{"compound": "ordered Mg0.75Zn0.25Se", "space_group": "No. 31", "method": "DFT-r2SCAN", "calculated band gap [eV]": 3.0}
{"compound": "Ge5Se4S", "space_group": "C2/m", "method": "DFT-r2SCAN", "calculated band gap [eV]": 0.0}
{"compound": "Lu8CuGe3O20", "space_group": "P1", "method": "DFT-HSE06", "calculated band gap [eV]": 1.9}
{"compound": "Ba2SnO4", "space_group": "No. 123", "method": "DFT-HSE06", "calculated band gap [eV]": 3.2}
{"compound": "RbLiSnO2", "space_group": "C2/m", "method": "DFT-HSE06", "calculated band gap [eV]": 2.4}
{"compound": "Cu15Sn4", "space_group": "No. 220", "method": "DFT-r2SCAN", "calculated band gap [eV]": 0.0}
{"compound": "Ag16ScIn7B8S32", "space_group": "No. 82", "method": "DFT-HSE06", "calculated band gap [eV]": 2.3}
{"compound": "Li2CaSiSe4", "space_group": "No. 121", "method": "G0W0 with spin-orbit coupling", "calculated band gap [eV]": 3.6}
{"compound": "Cd4SiSe6", "space_group": "Cc", "method": "DFT-HSE06", "calculated band gap [eV]": 1.8, "lab value": "band gap = 1.74 eV (single crystal, direct, photocurrent quantum yield spectra)"}
{"compound": "CaSb2O4", "space_group": "No. 12", "method": "DD-r2SCANH with spin-orbit coupling", "calculated band gap [eV]": 4.5}
{"compound": "CdVO3Cl", "space_group": "No. 62", "method": "DFT-HSE06", "calculated band gap [eV]": 4.1}
{"compound": "LiGaGe2Se6", "space_group": "Cc", "method": "DFT-HSE06", "calculated band gap [eV]": 2.4, "lab value": "LiGaGe2Se6 (Fdd2): band gap = 2.64 eV"}
{"compound": "half-Heusler LiMgBi", "method": "DFT-HSE06", "calculated band gap [eV]": 1.1, "lab value": "band gap = 0.4 eV (antifluorite type)"}
{"compound": "Ba4Pd3Cu", "space_group": "Pmm2", "method": "r2SCAN+rVV10", "calculated band gap [eV]": 0.0}
{"compound": "Sr2GaBr", "space_group": "No. 63", "method": "r2SCAN+rVV10", "calculated band gap [eV]": 0.0}
{"compound": "CaSc2S4", "space_group": "No. 62", "method": "DFT-HSE06", "calculated band gap [eV]": 2.3}